First-principles data

r2SCAN+rVV10 run on tetragonal AuI (gold(I) iodide) [P42/ncm, #138] finished: mh* (ab plane) = 0.42 m₀, hole effective mass along c = 3.2 m₀
DFT (r2SCAN) run on monoclinic Cs(H3PO4)(H2PO4) [P21/c, #14] finished: hole effective mass along c = 19 m₀, effective mass of holes in the b direction = 24 m₀
DFT (r2SCAN) run on benitoite-type BaSnSi3O9 finished: mh* (ab plane) = 6.8 m₀, hole effective mass along c = 1.7 m₀
DFT (r2SCAN) run on monoclinic CsRbMoO4 [P21/m, #11] finished: a-axis hole effective mass = 5.1 m₀, effective mass of holes in the b direction = 7.1 m₀
r2SCAN+U+rVV10 run on orthorhombic KFeCl4 (potassium tetrachloroferrate(III)) [Pnna, #52] finished: effective mass of holes in the b direction = 8.8 m₀, hole effective mass along c = 16 m₀, a-axis hole effective mass = 19 m₀
DFT (r2SCAN) run on orthorhombic ordered Hf0.5Ti0.5O2 [P21212, #18] finished: a-axis hole effective mass = 2.0 m₀, effective mass of holes in the b direction = 3.7 m₀, hole effective mass along c = 4.0 m₀
r2SCAN+rVV10 run on trigonal NiNF [P-3m1, #164] finished: mh* (ab plane) = 9.6 m₀, hole effective mass along c = 10 m₀
DFT (r2SCAN) run on monoclinic ScRhO3 [P21/c, #14] finished: hole effective mass at 5° from the a axis = 1.6 m₀, effective mass of holes in the b direction = 2.9 m₀, hole effective mass at 5 degrees from the direction perpendicular to the ab plane = 3.7 m₀
DFT (r2SCAN) run on orthorhombic Ca3InN3 [Cmcm, #63] finished: effective mass of holes in the b direction = 0.30 m₀, hole effective mass along c = 1.3 m₀, a-axis hole effective mass = 6.3 m₀
r2SCAN+U run on FeGeF6 [P-1] finished: effective hole mass mh parallel to [1−10] = 23 m₀
r2SCAN+rVV10 run on tetragonal CsNaHgSe [P4/nmm, #129] finished: mh* (ab plane) = 1.4 m₀
r2SCAN+rVV10 run on KFe(CO)3(CN)3 [R-3] finished: mh* (ab plane) = 22 m₀, hole effective mass along c = 36 m₀
r2SCAN+rVV10 run on C20H22F4O6S2 [C2] finished: effective mass of holes in the b direction = 16 m₀, hole effective mass at 2 degrees from the direction perpendicular to the ab plane = 20 m₀
r2SCAN+rVV10 run on hexagonal Na3Ba3SbAs2 [P-62m, #189] finished: mh* (ab plane) = 0.90 m₀, hole effective mass along c = 0.20 m₀
r2SCAN+rVV10 run on CsAu2SbSe4 [I222] finished: effective mass of holes in the b direction = 0.50 m₀, hole effective mass along c = 0.68 m₀, a-axis hole effective mass = 2.4 m₀
r2SCAN+U run on V2OF4 [C2/c] finished: hole effective mass at 3° from the a axis = 13 m₀